With r2SCAN ΔSCF on r2SCAN+rVV10 geometries, we obtain for an S atom (in F4S, which has no bond to the surface; bonded to 4 F) of reacted SF6 (split into F4S (with no bond to the surface) and 2 × F (on Si)) on OH- and H-passivated Si(100)-2×1 (one of each per dimer, OH lining one side of the row and H the other) (adsorbate coverage of 0.85 per nm²) (remark: its lab check passed, but had no case like this; other products may be lower; less sure, as electrons probably drifted into a level that the hole pulls down; a charge-transfer final state, so the main line may lie higher) an EB(S 2p3/2) (adsorbate-free surface E_vac = 0, calibrated to one experimental line) of 173.66 eV. With DFT-LDA, we obtain for rutile-type TiO2 with 2 substitutional La on the Ti sublattice and 1 vacancy on the O sublattice per 8-formula-unit cell (lowest-energy config. found, film: (110), biaxial strain: 0%, SG P1, axes: ideal rutile with a ≤ b, single domain, const. strain, T = 0 K) (remark: the same calculation in r2SCAN+rVV10 missed its lab check; the rutile cell is partly reconstructed; for one orientation of the dopants; undoped rutile TiO2 comes out much too soft) an out-of-plane dielectric constant between fields of ±1 MV/cm of 13.4, a P_ind normal to the film (E = 1 MV/cm) of 1.10 μC/cm² and an energy stored per unit volume at a through-thickness field of 1 MV/cm of 0.55 J/cm³. Calculations on a single Cu adatom on one layer of pseudomorphic Ni on Ru(0001) with DFT (PBEsol) (remark: the same calculation in r2SCAN+rVV10 missed its lab check on metal adatoms; the added element's arrangement is assumed) yield an energy change on adsorbing an isolated atom on the surface (negative if bound) of -3.411 eV. With r2SCAN meta-GGA, we obtain for an O atom (bonded to 3 In; 3.46 Å from the defect) at interstitial H (charge +1; as a hydroxyl; nearest metals In at 2.5 Å, In at 2.6 Å, In at 2.7 Å, In at 2.9 Å and In at 3.0 Å) in amorphous In-Zn oxide (In:Zn = 5:1) (remark: not checked against measurements; a learned potential made the glass; without the cell's charged background, about 0.2 eV higher per unit of positive charge; with the core hole its sign may differ) an initial-state contribution to the O 1s binding energy shift from the average over O atoms in the defect-free film of -0.06 eV and a defect-induced initial-state shift in the O 1s binding energy of the same atom of 0.02 eV. Calculations on interstitial As in InAl7N8 in Cm (an ordered alloy) with HSE06 hybrid DFT (remark: a lower state may be missing; not converged with the cell's size; the host's gap may be too narrow; this method missed its lab check) yield an E(−/0) - E_VBM of 3.00 eV and an E_CBM - E(−/0) of 1.55 eV. With ωB97M-V//ωB97X-D3(BJ), we obtain for the gas-phase dissociative ionization e⁻ + ZrEt4 → ZrEt3⁺ (rearranged) + C2H5 + 2 e⁻ (remark: not checked against measurements) a thermodynamic threshold energy at 0 K of 7.87 eV. Calculations on the point defect C_{Ga} in gallium arsenide (1E20 defects/cc, defect charge +1, free-carrier scattering off) with PBEsol (partly with r2SCAN force constants) + T-matrix and Boltzmann transport (remark: the same calculation in r2SCAN missed its lab check on dopants that give free carriers; the defect's scattering is probably a little low) yield a κ_lat at 300 K with the defect modeled as a pure force-constant perturbation of 27.3 W/(m K). With DFT (PBEsol), we obtain for rock salt Al0.67Sc0.33N with Ti on 4.17% of the cation sites and C on 4.17% of the anion sites (stress-free, one quasi-random Al30Sc16Ti2C2N46 cell) (remark: the same calculation in r2SCAN+rVV10 missed its lab check) a relative energy (wurtzite phase = 0) of 17.6 meV per formula unit.